Simulation summary

1. Si(100)-2×1 fully covered by H–Si–Si–OH dimers with the same orientation along the row, reaction O-H* + MoO2Cl2 → O-MoO2Cl* + HCl, 1.18 nm² cell: r2SCAN+rVV10 (remark: this method missed its lab check on barriers) activation barrier (from the adsorbed state) 0.70 eV, transition-state energy (relative to the separated reactants) -0.24 eV
2. isolated neutral Fe–Fe atom pair, lowest electronic state found: scalar-relativistic r2SCAN energy of the next electron configuration found above the lowest (0.8 Å apart) 0.25 eV, energy of the next electron configuration found above the lowest (0.9 Å apart) 0.05 eV, energy of the next electron configuration found above the lowest (1 Å apart) 0.07 eV, energy of the next electron configuration found above the lowest (1.1 Å apart) 0.31 eV, energy of the next electron configuration found above the lowest (1.2 Å apart) 0.08 eV, energy of the next electron configuration found above the lowest (1.3 Å apart) 0.06 eV
3. interstitial S inside the layer in free-standing monolayer 1T-HfS2: rev-vdW-DF2 (remark: the same atoms are lower as another defect; depends on the cell's size; not checked against measurements) binding energy of the free neutral atom to the sheet (positive if bound) -0.40 eV
4. atomic O adsorbed on bare zinc-blende ZnS(110), coverage 0.82 per nm²: ωB97M-V//r2SCAN+rVV10 (remark: the same calculation in r2SCAN+rVV10 missed its lab check; a bond of the surface opens) adsorption energy (negative if bound) -2.85 eV, adsorption energy (against half a free O2 molecule) -0.17 eV
5. 2H-MoS2 (P63/mmc), Cl on S's site next to O on S's site, 2H polytype, at the measured lattice, charge +1, atom: Cl with 3 Mo at 2.48 Å, 1 O at 2.74 Å and 6 S at 3.18 Å, part of the defect: r2SCAN ΔSCF (remark: such values missed their lab check, which had only other elements) core-level Cl 2p binding-energy shift (relative to Cl on S's site at charge +1) -0.13 eV, initial-state part of the Cl 2p shift (relative to Cl on S's site at charge +1) -0.13 eV, final-state (screening) part of the Cl 2p shift (relative to Cl on S's site at charge +1) 0.00 eV
6. a-SiO2 with an OH site density of 4.1 sites/nm², reaction O-H* + Si2H6 → O-SiH2(SiH3)* + H2, 1.45 nm² cell: optB88-vdW//r2SCAN+rVV10 (remark: not checked against measurements; one patch of a glass that a learned potential made; the slab has a lower form) reaction energy (from the separated reactants to the adsorbed products) -1.28 eV, reaction energy (from the separated reactants to the separated products) -1.22 eV, desorption energy of the gaseous product 0.06 eV
7. CH3 on CH/Ru(0001) at a precoverage of 13.8 CH/nm², 1.02 nm² cell: rev-vdW-DF2 (remark: this method missed its lab check on clean surfaces) adsorption energy (negative if bound) -0.89 eV, change in adsorption energy from the clean surface (positive if weaker) 1.60 eV
8. monoclinic HfO2, space group P21/c, with La on 12.5% and W on 6.25% of cation sites, stress-free, one quasi-random Hf26La4W2O64 cell: DFT-PBEsol (remark: not checked against measurements; the monoclinic phase is strongly distorted) energy relative to the polar Pca21 phase -36.8 meV per formula unit
9. a-InGaZnO4 at a low density of 5.53 g/cm³, Ga atom (bonded to 5 O at 1.87 to 2.14 Å), defect-free, quenched sample 7: HSE06 on r2SCAN geometries (remark: such values missed their lab check; a learned potential made the glass) quadrupole coupling C_Q of ⁷¹Ga -19.5 MHz
10. β-Si3N4 (P63/m), C on Si's site next to O on N's site, charge -2, spin 1/2, on the N site with 3 Si at a mean 1.74 Å, about C1 symmetry, nucleus: Si with 4 N at 1.72 to 1.74 Å, 2.51 Å from the atom with the most spin: PBEsol on HSE06 geometries (remark: the isotropic part lacks core polarization) isotropic ²⁹Si hyperfine coupling a -9.76 MHz, axial ²⁹Si hyperfine coupling b (A∥ = a + 2b) -0.89 MHz
11. clean Cu(111) surface, surface Cu atom (bonded to 9 Cu, and to O of the adsorbate; 0.1 Å above the adsorbate-free surface's top heavy atom; one of 2 alike) beside intact adsorbed hexafluoroacetylacetone (enol), coverage 1.14 per nm²: PBEsol ΔSCF on r2SCAN+rVV10 geometries (remark: its lab check passed, but had no case like this) core-level Cu 2p3/2 binding energy (from the Fermi level, calibrated to one measured line) 932.42 eV, core-level Cu 2p3/2 binding-energy shift (relative to the substrate's own line) -0.39 eV
12. zinc-blende Si0.5Ge0.5, vacant Si site, an ordered alloy, charge +1, spin 1/2, about C3v symmetry, nucleus: Ge with 3 Si at 2.40 to 2.42 Å, 3.78 Å from the atom with the most spin, mean of 3 alike: DFT-HSE06 (remark: sensitive to the k-mesh; rough, as it's sensitive to the k-mesh; the isotropic part lacks core polarization) principal ⁷³Ge hyperfine value (smallest in size) -19.4 MHz, principal ⁷³Ge hyperfine value (middle in size) -19.9 MHz, principal ⁷³Ge hyperfine value (largest in size) -25.6 MHz